Computed values

| crystal | symmetry | system | theory | result |
|---|---|---|---|---|
| calcium cobalt silicide (CaCo2Si2) | I4/mmm, No. 139 | (1 0 0) surface, 9.6 Å slab | HSEsol | DOS near EF (about ±0.2 eV) 0.347 states/eV per atom |
| CaMg2AsSb | P3m1, No. 156 | (11-20) surface, 9.0 Å slab | r²SCAN | IP 4.5 eV |